bare wurtzite ZnO(10-10), surface Zn atom (bonded to 3 O, and to C of the adsorbate; 0.2 Å above the adsorbate-free surface's top heavy atom) beside the adsorbed product of the step ZnEt2 → ZnEt* + Et*, coverage 0.75 per nm²; r²SCAN on r²SCAN+rVV10 geometries (remark: the product may have lower forms); Bader charge of Zn (ground state) 1.07 e; Bader charge of Zn (with the core hole, counting its charge) 1.64 e